DFT results

Zr2Sn3PtSe6Te6 (Cm) by PET-OMAD-S (machine-learned potential) (remark: doubtful: it includes the strain energy of another functional's geometry) -> energy of mixing from ZrPt2Se3Te3 and ZrSn2Se3Te3 in the P3m1 structure -10.50 meV/atom